Relaxed structures from a DFT study of As on Si's site next to Mg on Si's site in SiC (P63mc); 4H polytype, on the Si site with 4 C at 1.88 to 1.89 Å

They can include metastable forms, forms that only their symmetry keeps from distorting, and reference structures, such as a clean host or a free molecule. Many lattices were held, and may come from another functional. Learned potentials proposed many of the starting structures, and made any amorphous part.

A supercell with the defect (1 As, 80 C, 1 Mg and 78 Si atoms, charge -1), relaxed in r2SCAN:
160
Lattice="-6.1558 10.6622 0 7.6948 -2.6655 -10.0772 -12.3116 -5.3311 0" pbc="T T T"
Si -6.175 -0.031 -10.072
Si -3.05 -0.014 -10.074
Si 0.006 -0.002 -10.076
C -6.156 -5.326 -8.187
C -3.082 -5.331 -8.188
C -7.696 -2.667 -8.188
C -4.616 -2.663 -8.191
C -1.538 -2.666 -8.191
C 1.542 -2.666 -8.192
C 4.619 -2.664 -8.19
C -9.229 -0.001 -8.187
C -6.156 -0.003 -8.188
C -3.075 0.002 -8.189
C 0.004 0.002 -8.186
C 3.077 -0.001 -8.191
C -10.772 2.666 -8.189
C -7.695 2.666 -8.192
C -4.616 2.667 -8.154
C -1.537 2.669 -8.189
C 1.538 2.668 -8.19
C -6.156 5.331 -8.194
C 0.002 5.332 -8.189
C -3.075 5.332 -8.008
Si -4.62 -6.22 -7.559
Si -6.155 -3.554 -7.556
Si -3.076 -3.553 -7.559
Si 0.009 -3.554 -7.563
Si -7.699 -0.892 -7.555
Si -4.614 -0.891 -7.555
Si -1.532 -0.89 -7.559
Si 1.54 -0.897 -7.561
Si 4.615 -0.896 -7.565
Si -9.239 1.776 -7.559
Si -0.001 1.779 -7.558
Si 3.073 1.773 -7.563
Si -7.691 4.449 -7.563
Si 1.532 4.447 -7.56
Si -0.007 7.105 -7.562
Si -6.171 1.77 -7.55
Si -3.054 1.776 -7.547
Si -4.598 4.48 -7.531
Si -1.553 4.458 -7.54
Si -3.076 7.092 -7.544
C -7.698 -6.217 -5.667
C -9.238 -3.556 -5.67
C -6.154 -3.551 -5.663
C -3.079 -3.552 -5.667
C -10.768 -0.888 -5.661
C -7.694 -0.888 -5.665
C -4.616 -0.886 -5.666
C -1.539 -0.888 -5.667
C 1.535 -0.888 -5.663
C -12.312 1.777 -5.659
C -9.233 1.777 -5.663
C -6.157 1.778 -5.668
C -3.079 1.785 -5.663
C -0.001 1.776 -5.661
C -10.775 4.443 -5.664
C -7.697 4.442 -5.67
C -6.151 7.105 -5.667
C -4.637 4.431 -5.637
C -1.518 4.434 -5.636
C -3.078 7.13 -5.639
Si -3.075 5.333 -5.055
Si -6.161 -5.331 -5.049
Si -7.699 -2.668 -5.046
Si -4.614 -2.662 -5.023
Si -1.533 -2.669 -5.043
Si -12.307 -0.002 -5.031
Si -9.231 -0.001 -5.037
Si -6.153 0.002 -5.04
Si -3.077 0.005 -5.04
Si -0.002 0 -5.038
Si 3.074 -0.002 -5.046
Si -10.773 2.666 -5.042
Si -7.695 2.67 -5.039
Si -4.62 2.667 -5.028
Si -1.533 2.67 -5.028
Si 1.538 2.666 -5.04
Si -9.23 5.333 -5.046
Si -6.159 5.33 -5.031
Si -4.615 7.999 -5.033
Si -1.542 8 -5.037
C -9.24 -5.334 -3.154
C -10.777 -2.666 -3.152
C -7.706 -2.67 -3.171
C -6.154 0.009 -3.169
C -3.077 0.012 -3.169
C -7.693 2.667 -3.154
C -12.321 5.326 -3.162
C -9.224 5.329 -3.168
C -3.078 5.329 -3.154
C -7.684 7.992 -3.169
C -4.615 -2.661 -3.138
C -12.306 0.003 -3.143
C -9.23 0 -3.148
C -0.004 -0.002 -3.148
C -13.848 2.663 -3.147
C -10.768 2.666 -3.149
C -4.617 2.662 -3.145
C -1.539 2.664 -3.144
C -6.157 5.332 -3.145
C -4.617 7.997 -3.145
Si -7.7 -4.437 -2.552
Si -10.779 -4.443 -2.522
Si -12.314 -1.776 -2.516
Si -9.236 -1.78 -2.517
Si -6.177 -1.763 -2.507
Si -3.05 -1.761 -2.506
Si -13.853 0.882 -2.522
Si -10.767 0.888 -2.517
Si -7.687 0.89 -2.514
Si -4.614 0.881 -2.519
Si -1.543 0.889 -2.51
Si -12.311 3.546 -2.54
Si -15.389 3.55 -2.521
Si -9.225 3.559 -2.517
Si -6.154 3.555 -2.517
Si -3.079 3.553 -2.519
Si -10.768 6.206 -2.535
Si -7.696 6.226 -2.522
Si -4.615 6.218 -2.52
Si -6.156 8.881 -2.511
C -6.32 -1.685 -0.698
C -10.744 6.055 -0.706
C -9.052 8.989 -0.7
C -10.772 -4.44 -0.626
C -12.318 -1.766 -0.623
C -9.274 -1.782 -0.623
C -13.856 0.875 -0.625
C -10.773 0.889 -0.623
C -7.701 0.914 -0.622
C -4.614 0.885 -0.627
C -1.52 0.926 -0.618
C -12.328 3.491 -0.631
C -9.213 3.537 -0.62
C -15.376 3.551 -0.624
C -6.152 3.556 -0.623
C -3.082 3.553 -0.623
C -13.879 6.235 -0.643
C -7.695 6.225 -0.628
C -4.613 6.219 -0.623
C -6.114 8.882 -0.619
Si -13.849 -2.652 0
Si -10.79 -2.662 0
Si -7.701 -2.616 -0.014
Si -12.31 0.001 -0.001
Si -9.228 0 -0.005
Si -6.17 -0.011 -0.018
Si -3.053 -0.005 -0.017
Si -0.003 -0.001 -0.004
Si -16.917 2.664 0
Si -4.618 2.655 -0.005
Si -15.407 5.324 0.001
As -12.292 5.322 -0.014
Si -9.225 5.315 -0.006
Si -6.161 5.335 -0.004
Si -3.085 5.321 -0.001
Mg -10.758 8.034 -0.02
Si -7.687 8.023 -0.015
